Simulation summary

bare W(110) slab, Ga atom (in C2H6Ga; bonded to 2 C, and to 4 W of the surface) of the adsorbed product of the step GaMe3 → GaMe2* + Me*, coverage 0.88 per nm² by RPBE ΔSCF on r2SCAN+rVV10 geometries (remark: not checked against measurements; the product may have lower forms) -> work-function-corrected Ga 2p3/2 core-level shift relative to Ga bonded to 3 C in gaseous GaMe3 (adsorbate-free surface Φ added) -2.22 eV
hydroxyl-covered monoclinic HfO2(-111) with OH densities of 2.3 nm⁻² (terminal) and 2.3 nm⁻² (bridging), Ga atom (in C4H10Ga; bonded to 2 C, and to 2 O of the surface) of the adsorbed product of the step O-H* + GaEt3 → O-GaEt2* + C2H6, coverage 0.76 per nm² by HSE06 ΔSCF on r2SCAN+rVV10 geometries (remark: not checked against measurements; the product may have lower forms) -> Ga 2p3/2 chemical shift relative to Ga bonded to 3 C in gaseous triethylgallium -0.95 eV
bare GaN (10-10) substrate, surface Ga atom (bonded to 3 N, and to F of the adsorbate; 0.1 Å above the adsorbate-free surface's top heavy atom; one of 2 alike) beside reacted SF6 (split into F3S (on N), F (on N) and 2 × F (on Ga)), coverage 1.01 per nm² by PBEsol ΔSCF on r2SCAN+rVV10 geometries (remark: its lab check passed, but had no case like this; other products may be lower) -> XPS chemical shift of Ga 2p3/2 from the substrate component 0.39 eV